First-principles data

crystal & case & method & remark & (0/-1) charge transition level above the VBM of Al$_{0.25}$Ga$_{0.75}$N [eV] \\
\hline
N vacancy near the interface of Si$_3$N$_4$ on polar Al$_{0.25}$Ga$_{0.75}$N surfaces & 1.2 Å into the amorphous Si3N4 from interface 1, the metal face, (0001), of Al0.25Ga0.75N against Si3N4, at a site bonded to 1 Ga + 2 Si & HISS & one site in one model; the glass itself may hold the carrier; the same calculation in HSE06 missed its lab check & 3.63 \\